Calculated properties

Compound, Space group, Case, Theory, Remark, Result
clean Si(001)-2×1 with one Ga atom just underneath the site, -, "reaction SiH2Cl2(g) → SiHCl2* + H* (dissociative adsorption) at the two atoms of one dimer (bare Si and bare Si), surface cell area 2.36 nm²", transition-state theory on r²SCAN+rVV10, this method missed its lab check on barriers, log10 of the rate constant in s⁻¹ from the adsorbed state at 800 °C 11.4; log10 of the rate constant in s⁻¹ from the adsorbed state at 1000 °C 11.5
PdSi (palladium silicide), Pnma, V_Pd-V_Si divacancy, RPBE + transition-state theory with r²SCAN vibrations, the same calculation in r2SCAN missed its lab check on diffusion in compounds; a lower path may exist, log10 of the defect diffusion coefficient along the b axis in cm²/s at 300 °C -8.4
gas-phase dissociative electron attachment e⁻ + BEt3 → BEt2 + C2H5⁻, -, -, PBE0-D3(BJ)//ωB97X-D3(BJ), not checked against measurements, "Eth (thermochemical, 0 K) 4.48 eV"
an As dangling bond (backed by two Ga and one Al) near the interface of Al2O3 on As-terminated GaAs(001), -, "1.0 Å into the GaAs from interface 2, the lower As-terminated (001) face of GaAs against Al2O3, total charge 0, reaction: among the atoms of As• + HF, a step that breaks As-H and Al-F and forms As-H and Al-F", HSE06, "one path at one site in one model; a more direct path may be much lower; the dangling bond's spin starts on another atom; an end point may not be fully relaxed; more than one step, with one saddle converged; not checked against measurements", ETS − EIS 1.96 eV; backward barrier 0.86 eV
"MFM capacitor at V = 0 (film: Pca21 Hf0.5Zr0.5O2 (001), both electrodes: NbN (111) with Nb termination)", -, "thickness: 8 cation planes, alloy: ordered, electrodes: NbN (B1) strained to the film, model: abrupt single-domain, P reference: cubic fluorite", RPBE on r²SCAN+rVV10 geometries, not checked against measurements; an electrode reconstructed; a band edge may be pinned at the Fermi level, normal component of the electric field within the film (negative if directed against the polarisation) -3.2 MV/cm
an isolated pair of neutral Cd and Os atoms, -, lowest electronic state found, scalar-relativistic r²SCAN, -, energy separation of the two lowest-lying electronic configurations found at an internuclear distance of 0.4 Å 0.33 eV; energy separation of the two lowest-lying electronic configurations found at an internuclear distance of 0.45 Å 0.19 eV; energy separation of the two lowest-lying electronic configurations found at an internuclear distance of 0.7 Å 0.26 eV; energy separation of the two lowest-lying electronic configurations found at an internuclear distance of 0.8 Å 0.12 eV; energy separation of the two lowest-lying electronic configurations found at an internuclear distance of 0.9 Å 0.44 eV; energy separation of the two lowest-lying electronic configurations found at an internuclear distance of 1 Å 0.06 eV
substitutional Cl on the Al site at the Σ3 (112)[1-10] symmetric tilt grain boundary of CsCl-type RuAl, -, areal solute density 1/0.87 nm⁻², PBEsol, not checked against measurements, "Rice-Wang change in work of separation per solute atom, solute at its most stable site on either fracture surface (negative if embrittling) -2.99 eV"
an O vacancy near the interface of SiO2 on the polar faces of GaN, -, "5.9 Å into the amorphous SiO2 from interface 2, the N face, (000-1), of GaN against SiO2, at a site bonded to 2 Si", HSE06, one site in one model; this method missed its lab check, "isotropic hyperfine coupling constant A_iso of the 29Si nucleus with the most spin density, charge state +1 -1284.6 MHz"